Simulation summary

Compound  Space group  System  Functional  Remark  Result
RuO$_4$  C2/c  under biaxial strain of -2% in the (100) plane  vdW-DF  doubtful  hole effective mass m$_h$* harmonically averaged over directions 2.395 m_e
IrCo$_2$AgAl$_4$  R$\bar{3}$m  lattice parameters set to IrCo$_2$NiAl$_4$ values  DFT-LDA  -  DOS near E$_F$ (about ±0.2 eV) 0.588 states/eV per atom
TiNbCo$_5$Al  Pmm2  -  GGA-PBEsol  -  DOS near E$_F$ (about ±0.2 eV) 0.819 states/eV per atom
Nb$_3$Ru  P4/mmm  -  r²SCAN  -  DOS near E$_F$ (about ±0.2 eV) 0.512 states/eV per atom; ⟨v$_F$⟩ 5.817 10⁵ m/s
SbP$_3$  R3  -  MACE-MPA-0 (machine-learned potential)  -  mean atomic volume 22.7 Å³ per atom
D022 NbNi$_3$  -  -  SOGGA11  -  DOS near E$_F$ (about ±0.2 eV) 0.485 states/eV per atom; ⟨v$_F$⟩ 3.610 10⁵ m/s
C$_{14}$H$_{10}$N$_4$O$_4$  P$\bar{1}$  -  r2SCAN+rVV10  -  effective mass of electrons 3.94 m_e
Cr3Si-type V$_3$Ni  -  -  SG4  -  mean atomic volume 12.3 Å³ per atom
ZnAl2S2TeSe  P1  -  HSE  -  computed E$_g$ (direct) 3.196 eV; median photon energy hν for optical transitions 6.824 eV
MgNb2O5  Cmcm  -  MS2  -  median photon energy hν for optical transitions 2.203 eV
In3Al2As2Sb3  R3m  -3% biaxial strain in the (0001) plane, other dimensions held  r2SCANh  -  computed band gap 0.36 eV
TiWInC  P6$_3$mc  -  DFT-LDA  -  computed band gap 0.00 eV